Calculated properties

DFT-LDA predicts that AlBN₂ (space group Pmm2) has a computed lowest direct bandgap of 2.438 eV. B3LYP predicts that CdHgTe2 (space group P3m1) has a computed lowest direct bandgap of 0.813 eV. HSE06 hybrid DFT gives GeSiCSn (space group Pmn2₁) (+2% uniaxial strain along [001]) a computed lowest direct bandgap of 0.893 eV. DFT-LDA gives RbCdClI₂ (space group P4/mmm) (at 4 GPa) (remark: doubtful: the gap is so narrow that the bands may be crossed or inverted) a computed lowest direct bandgap of 0.689 eV.